1. Y4O4S3 (Cm): DFT-HSE06 net spin moment 0.00 μB/atom
2. Th₂CI₃ (C2/m), (401̄) face: DFT-r2SCAN work function 3.64 eV